Simulation summary

At the r2SCAN level, half-Heusler YNiSb shows a density of 7.05 g cm⁻³, an energy above the convex hull of competing phases of -57 meV atom⁻¹ and an atomisation energy per atom of 4.76 eV atom⁻¹.

According to r2SCAN, Rb2Ti2O5 (rubidium dititanate) (space group C2/m) has a density of 3.85 g cm⁻³, an energy above the convex hull of competing phases of -15 meV atom⁻¹ and an atomisation energy per atom of 5.68 eV atom⁻¹.